Relaxed structures from a DFT study of CH3 adsorbed on Al-terminated γ-TiAl(110) precovered with 7.3 I per nm²

They can include metastable forms and reference structures, such as a clean host or a free molecule. Learned potentials proposed many of the starting structures, and made any amorphous part.

A slab (Al48CH3I10Ti36), relaxed in rev-vdW-DF2 with the first 48 atoms held:
98
Lattice="12.1905 0 0 -4.0635 11.2331 0 0 0 25" pbc="T T F"
Al 0 1.404 6
Al 4.064 1.404 6
Al 8.127 1.404 6
Al 0 4.212 6
Al 4.064 4.212 6
Al 8.127 4.212 6
Al 0 7.021 6
Al 4.064 7.021 6
Al 8.127 7.021 6
Al 0 9.829 6
Al 4.064 9.829 6
Al 8.127 9.829 6
Ti 2.032 0 7.404
Ti 6.095 0 7.404
Ti 10.159 0 7.404
Ti 2.032 2.808 7.404
Ti 6.095 2.808 7.404
Ti 10.159 2.808 7.404
Ti -2.032 5.617 7.404
Ti 2.032 5.617 7.404
Ti 6.095 5.617 7.404
Ti -2.032 8.425 7.404
Ti 2.032 8.425 7.404
Ti 6.095 8.425 7.404
Al 0 1.404 8.808
Al 4.064 1.404 8.808
Al 8.127 1.404 8.808
Al 0 4.212 8.808
Al 4.064 4.212 8.808
Al 8.127 4.212 8.808
Al 0 7.021 8.808
Al 4.064 7.021 8.808
Al 8.127 7.021 8.808
Al 0 9.829 8.808
Al 4.064 9.829 8.808
Al 8.127 9.829 8.808
Ti 2.032 0 10.212
Ti 6.095 0 10.212
Ti 10.159 0 10.212
Ti 2.032 2.808 10.212
Ti 6.095 2.808 10.212
Ti 10.159 2.808 10.212
Ti -2.032 5.617 10.212
Ti 2.032 5.617 10.212
Ti 6.095 5.617 10.212
Ti -2.032 8.425 10.212
Ti 2.032 8.425 10.212
Ti 6.095 8.425 10.212
Al -0.01 1.395 11.647
Al 4.03 1.401 11.567
Al 8.139 1.374 11.607
Al -0.009 4.198 11.644
Al 4.046 4.261 11.602
Al 0.006 7.01 11.605
Al 8.134 7.024 11.649
Al -0.022 9.827 11.582
Al 8.135 9.81 11.608
Al 8.145 4.235 11.66
Al 4.067 7.049 11.68
Al 4.06 9.813 11.709
Ti 6.068 2.804 12.823
Ti 6.039 0.024 12.959
Ti 2.033 2.783 13.015
Ti 10.118 2.766 13.043
Ti -1.986 5.651 13.034
Ti 2.019 5.676 13.038
Ti 1.952 8.415 13.002
Ti -2.005 11.214 13.049
Ti 6.123 5.667 13.112
Ti -1.906 8.388 13.116
Ti 6.101 11.226 13.123
Ti 6.053 8.399 13.16
Al 8.132 9.784 14.205
Al 4.169 1.412 14.314
Al 7.974 1.43 14.342
Al 0.15 9.853 14.293
Al 0.327 4.2 14.385
Al 4.184 4.254 14.355
Al 0.044 1.404 14.525
Al 8.214 7.016 14.46
Al 0.011 7.007 14.674
H 2.952 7.962 14.717
Al 7.24 4.097 14.846
H 2.812 6.157 14.811
C 2.186 7.126 14.797
Al 2.624 10.49 15.33
I 10.092 4.211 15.459
Al 5.701 6.54 15.575
I 5.348 9.766 15.608
H 1.936 7.169 15.874
I -1.964 9.971 15.949
I 3.517 2.764 16.569
I 7.401 2.61 17.077
I -0.278 1.366 17.157
I 7.985 7 17.178
I -0.217 6.685 17.316
I 4.181 6.517 17.658
I 1.766 10.203 17.697

A slab (Al48CH3I10Ti36), relaxed in rev-vdW-DF2 with the first 48 atoms held:
98
Lattice="12.1905 0 0 -4.0635 11.2331 0 0 0 25" pbc="T T F"
Al 0 1.404 6
Al 4.064 1.404 6
Al 8.127 1.404 6
Al 0 4.212 6
Al 4.064 4.212 6
Al 8.127 4.212 6
Al 0 7.021 6
Al 4.064 7.021 6
Al 8.127 7.021 6
Al 0 9.829 6
Al 4.064 9.829 6
Al 8.127 9.829 6
Ti 2.032 0 7.404
Ti 6.095 0 7.404
Ti 10.159 0 7.404
Ti 2.032 2.808 7.404
Ti 6.095 2.808 7.404
Ti 10.159 2.808 7.404
Ti -2.032 5.617 7.404
Ti 2.032 5.617 7.404
Ti 6.095 5.617 7.404
Ti -2.032 8.425 7.404
Ti 2.032 8.425 7.404
Ti 6.095 8.425 7.404
Al 0 1.404 8.808
Al 4.064 1.404 8.808
Al 8.127 1.404 8.808
Al 0 4.212 8.808
Al 4.064 4.212 8.808
Al 8.127 4.212 8.808
Al 0 7.021 8.808
Al 4.064 7.021 8.808
Al 8.127 7.021 8.808
Al 0 9.829 8.808
Al 4.064 9.829 8.808
Al 8.127 9.829 8.808
Ti 2.032 0 10.212
Ti 6.095 0 10.212
Ti 10.159 0 10.212
Ti 2.032 2.808 10.212
Ti 6.095 2.808 10.212
Ti 10.159 2.808 10.212
Ti -2.032 5.617 10.212
Ti 2.032 5.617 10.212
Ti 6.095 5.617 10.212
Ti -2.032 8.425 10.212
Ti 2.032 8.425 10.212
Ti 6.095 8.425 10.212
Al 0.016 1.41 11.608
Al 4.044 1.419 11.625
Al 8.105 1.404 11.643
Al 0.004 4.197 11.598
Al 4.044 4.237 11.626
Al 8.132 4.197 11.59
Al 8.143 7.023 11.605
Al 0.011 7.06 11.637
Al 4.066 9.813 11.641
Al 8.141 9.823 11.623
Al 4.065 6.992 11.707
Al -0.002 9.848 11.66
Ti 10.193 2.801 12.899
Ti 10.153 5.62 12.931
Ti 2.003 0.008 13.036
Ti 10.119 0.035 12.968
Ti 6.077 2.839 13.008
Ti 1.925 5.58 13.016
Ti 6.247 5.592 13.049
Ti 6.134 8.364 13.027
Ti 2.036 8.466 13.023
Ti 6.093 0.015 13.06
Ti -2.01 8.473 13.074
Ti 1.95 2.838 13.235
Al 4.035 1.374 14.34
Al 4.07 4.285 14.345
Al 7.775 9.844 14.329
Al -0.077 1.41 14.386
Al -0.18 4.196 14.443
Al 8.275 4.186 14.375
Al 8.28 6.961 14.432
Al 4.259 9.861 14.476
Al -0.375 6.938 14.6
H 6.621 2.493 14.825
H 6.767 0.648 14.898
C 6.017 1.51 14.865
Al 0.655 9.812 14.869
Al 9.495 1.206 15.252
I 2.25 6.967 15.349
Al 5.916 7.672 15.599
I -2.117 9.963 15.588
H 5.731 1.533 15.937
I 2.718 2.479 16.422
I 5.059 5.312 16.721
I 8.326 2.974 16.942
I -0.584 5.287 16.972
I 11.499 0.906 17.131
I 8.148 7.282 17.239
I 4.57 9.307 17.278
I 0.859 10.128 17.474

A slab (Al48CH3I10Ti36), relaxed in rev-vdW-DF2 with the first 48 atoms held:
98
Lattice="12.1905 0 0 -4.0635 11.2331 0 0 0 25" pbc="T T F"
Al 0 1.404 6
Al 4.064 1.404 6
Al 8.127 1.404 6
Al 0 4.212 6
Al 4.064 4.212 6
Al 8.127 4.212 6
Al 0 7.021 6
Al 4.064 7.021 6
Al 8.127 7.021 6
Al 0 9.829 6
Al 4.064 9.829 6
Al 8.127 9.829 6
Ti 2.032 0 7.404
Ti 6.095 0 7.404
Ti 10.159 0 7.404
Ti 2.032 2.808 7.404
Ti 6.095 2.808 7.404
Ti 10.159 2.808 7.404
Ti -2.032 5.617 7.404
Ti 2.032 5.617 7.404
Ti 6.095 5.617 7.404
Ti -2.032 8.425 7.404
Ti 2.032 8.425 7.404
Ti 6.095 8.425 7.404
Al 0 1.404 8.808
Al 4.064 1.404 8.808
Al 8.127 1.404 8.808
Al 0 4.212 8.808
Al 4.064 4.212 8.808
Al 8.127 4.212 8.808
Al 0 7.021 8.808
Al 4.064 7.021 8.808
Al 8.127 7.021 8.808
Al 0 9.829 8.808
Al 4.064 9.829 8.808
Al 8.127 9.829 8.808
Ti 2.032 0 10.212
Ti 6.095 0 10.212
Ti 10.159 0 10.212
Ti 2.032 2.808 10.212
Ti 6.095 2.808 10.212
Ti 10.159 2.808 10.212
Ti -2.032 5.617 10.212
Ti 2.032 5.617 10.212
Ti 6.095 5.617 10.212
Ti -2.032 8.425 10.212
Ti 2.032 8.425 10.212
Ti 6.095 8.425 10.212
Al 0.008 1.417 11.616
Al 4.055 1.42 11.578
Al -0.005 4.232 11.59
Al 8.136 4.197 11.588
Al 8.141 7.026 11.576
Al 0.01 7.052 11.635
Al 8.136 9.836 11.591
Al -0.002 9.871 11.634
Al 8.129 1.375 11.654
Al 4.062 4.218 11.716
Al 4.066 6.993 11.702
Al 4.066 9.799 11.67
Ti 10.155 2.838 12.924
Ti 10.124 5.646 12.917
Ti 6.244 5.582 13.04
Ti 6.154 8.35 13.012
Ti -2.009 8.491 12.971
Ti 1.997 8.472 12.988
Ti 6.119 11.184 12.973
Ti 6.108 0.001 13.102
Ti 1.946 0.064 13.091
Ti 6.239 2.817 13.121
Ti 1.955 5.621 13.051
Ti 1.853 2.878 13.155
Al 4.065 1.542 14.109
Al 8.269 7.007 14.395
Al 8.075 9.823 14.384
Al -0.354 1.443 14.475
Al -0.196 4.271 14.451
Al 4.203 4.31 14.548
Al -0.049 9.814 14.512
Al 8.413 4.226 14.605
Al -0.536 7.046 14.691
Al 9.085 1.412 14.906
Al 4.839 9.798 14.888
Al 5.506 6.975 15.337
I 2.326 7.147 15.341
I 6.437 1.338 15.605
I 2.048 1.269 15.791
I 8.518 8.56 16.743
I -0.482 5.49 16.95
I 10.846 1.487 17.087
I 3.851 3.956 17.152
I 8.089 4.287 17.195
I 0.05 9.748 17.159
C 5.433 6.899 17.32
I 4.085 9.974 17.364
H 5.951 5.993 17.652
H 4.401 6.871 17.692
H 5.932 7.777 17.742

A slab (Al48I10Ti36), relaxed in rev-vdW-DF2 with the first 48 atoms held:
94
Lattice="12.1905 0 0 -4.0635 11.2331 0 0 0 25" pbc="T T F"
Al 0 1.404 6
Al 4.064 1.404 6
Al 8.127 1.404 6
Al 0 4.212 6
Al 4.064 4.212 6
Al 8.127 4.212 6
Al 0 7.021 6
Al 4.064 7.021 6
Al 8.127 7.021 6
Al 0 9.829 6
Al 4.064 9.829 6
Al 8.127 9.829 6
Ti 2.032 0 7.404
Ti 6.095 0 7.404
Ti 10.159 0 7.404
Ti 2.032 2.808 7.404
Ti 6.095 2.808 7.404
Ti 10.159 2.808 7.404
Ti -2.032 5.617 7.404
Ti 2.032 5.617 7.404
Ti 6.095 5.617 7.404
Ti -2.032 8.425 7.404
Ti 2.032 8.425 7.404
Ti 6.095 8.425 7.404
Al 0 1.404 8.808
Al 4.064 1.404 8.808
Al 8.127 1.404 8.808
Al 0 4.212 8.808
Al 4.064 4.212 8.808
Al 8.127 4.212 8.808
Al 0 7.021 8.808
Al 4.064 7.021 8.808
Al 8.127 7.021 8.808
Al 0 9.829 8.808
Al 4.064 9.829 8.808
Al 8.127 9.829 8.808
Ti 2.032 0 10.212
Ti 6.095 0 10.212
Ti 10.159 0 10.212
Ti 2.032 2.808 10.212
Ti 6.095 2.808 10.212
Ti 10.159 2.808 10.212
Ti -2.032 5.617 10.212
Ti 2.032 5.617 10.212
Ti 6.095 5.617 10.212
Ti -2.032 8.425 10.212
Ti 2.032 8.425 10.212
Ti 6.095 8.425 10.212
Al 0.01 1.427 11.618
Al 8.128 1.384 11.566
Al 0.005 4.204 11.62
Al 8.129 4.225 11.558
Al 8.129 7.024 11.583
Al 4.085 9.78 11.608
Al 8.142 9.821 11.616
Al 4.038 1.404 11.667
Al 4.038 4.228 11.654
Al 4.052 6.992 11.72
Al 0.003 7.068 11.679
Al 0.007 9.84 11.715
Ti 10.107 2.789 12.888
Ti 10.123 5.619 12.932
Ti 6.086 11.21 12.906
Ti 1.945 0.015 13.037
Ti 6.203 2.832 12.989
Ti 6.247 5.622 13.02
Ti -2.095 8.403 13.012
Ti 2.075 8.483 13.036
Ti 2.196 11.225 13.042
Ti 1.902 5.595 13.079
Ti 6.194 8.384 13.082
Ti 1.937 2.805 13.279
Al 4.271 1.367 14.306
Al -0.252 1.409 14.425
Al 8.262 1.366 14.418
Al -0.224 4.135 14.419
Al 4.191 4.182 14.358
Al 8.214 4.199 14.404
Al 4.278 9.812 14.445
Al 8.227 6.957 14.466
Al 7.767 9.877 14.604
Al -0.831 6.677 14.926
I -1.691 9.815 15.416
I 1.805 7.191 15.458
Al 1.792 10.679 15.471
Al 5.794 7.556 15.59
I 2.658 2.32 16.233
I 8.057 2.738 16.797
I 4.762 5.327 16.77
I 11.586 0.388 16.941
I -0.731 5.057 17.148
I 8.066 7.242 17.242
I 4.518 9.262 17.265
I 1.114 10.736 17.92
